Calculated properties

extra H atom at an interstitial site near the amorphous Al2O3/amorphous InGa3Zn2O8 interface, 1.3 Å into the amorphous InGa3Zn2O8 from interface 2, bonded to 1 O at charge +1, bonded to 1 Ga + 1 In at charge -1 by TASK (remark: one site in one model; one charge is only metastable; the same calculation in HSE06 missed its lab check) → (+1/0) charge transition level above the a-InGa3Zn2O8 VBM 4.75 eV
O vacancy near the amorphous HfO2/amorphous InGa3Zn2O8 interface, 0.2 Å into the amorphous HfO2 from interface 1 by HSE (remark: one site in one model; one charge is only metastable; includes a wider rearrangement of the stack; a lower structure may be missing; this method missed its lab check) → (+2/0) charge transition level above the a-InGa3Zn2O8 VBM 3.86 eV